DFT (r2SCAN) run on orthorhombic YSc₂In₂N₅ [Imm2, No. 44] finished: E_form = -1.21 eV/atom